Crystal	Case	Functional	TS bond length of the new H-N bond [Å]	TS bond length of the new Ti-N bond [Å]	Saddle-point distance R(N···H) of the bond broken in the reaction [Å]	Saddle-point distance R(Ti···N) of the bond broken in the reaction [Å]	Imaginary wavenumber of the transition state (lower limit) [cm⁻¹]
(0001)-oriented beta-Si3N4 with surface concentrations of 6.0 NH2/nm2 and 6.0 NH/nm2	reaction N-H* + N-Ti(NMe2)3* → (N)2Ti(NMe2)2* + HNMe2 (later ligand exchange; following N-H* + Ti(NMe2)4 → N-Ti(NMe2)3* + HNMe2; the grafted Ti is bonded to one NH of the surface), 1.50 nm² cell	r2SCAN+rVV10	1.33	2.40	1.25	2.29	1043